Computed values

We ran DFT-r2SCAN on a neutral B monovacancy in GaBP2 in Pmc2_1, #26 (32-atom supercell, elemental reference states) and found that its formation energy E_f is 3.07 eV.
We ran optB88-vdW on a neutral S self-interstitial in Zn7S6Se in Cm, #8 (28-atom supercell, elemental reference states) (remark: doubtful: it includes the strain energy of another functional's geometry) and found that its formation energy E_f is 2.35 eV.
We ran PET-OMat-S (machine-learned potential) on the neutral vacancy (site 3 of 9) in silicon (Si) in P2_1/m, #11 (36-atom supercell, elemental reference states) (remark: doubtful: the cell, or its vacuum, may be too small for this result) and found that its formation energy E_f is 2.88 eV.
We ran DFT (LDA) on a neutral Sn monovacancy (13-fold site) in AgSn5 in Fmmm, #69 (24-atom host supercell, Ag-rich regime) (remark: doubtful: it includes the strain energy of another functional's geometry) and found that its formation energy E_f is 0.87 eV.
When a neutral Cl monovacancy in CsLiTeCl6 in P312, #149 (27-atom supercell, elemental reference states) is calculated with MACE-MPA-0+D3(BJ) (machine-learned potential), the formation energy E_f is 2.02 eV.
We ran DFT-PBEsol on a neutral Al vacancy (4-fold site) in ZnAl5S8 in I-4m2 (28-atom cell, from the pure elements) and found that its formation energy E_f is 0.59 eV.
When a neutral Pb self-interstitial in PbVO3Cl in Pnma, #62 (48-atom supercell, elemental reference states) is calculated with r2SCAN+rVV10 (remark: doubtful: it includes the strain energy of another functional's geometry), the formation energy E_f is 1.71 eV.
When a neutral Ga monovacancy (site 2 of 2) in Ba2InGa3 in Fmmm, #69 (24-atom supercell, elemental reference states) is calculated with r2SCAN+D3(BJ), the formation energy E_f is 1.73 eV.
We ran MACE-MPA-0 (machine-learned potential) on a neutral Ca-on-Ba antisite defect in BaSrCa2Pt in P4/mmm, #123 (30-atom supercell, elemental reference states) and found that its formation energy E_f is 0.02 eV.
We ran r2SCAN+D3(BJ) on a neutral S-on-Zr antisite (site 2 of 2) in ZrS2 in C2/m (36-atom cell, S-rich) and found that its formation energy E_f is 1.64 eV.
We ran DFT-PBEsol on a neutral Cs vacancy in CsGdS2 in R-3m (28-atom cell, from the pure elements) and found that its formation energy E_f is 2.99 eV.
We ran DFT-r2SCAN on a neutral S-on-Ge antisite defect (site 3 of 5) in SnGe5SSe5 in Pm, #6 (24-atom supercell, elemental reference states) and found that its formation energy E_f is 1.34 eV.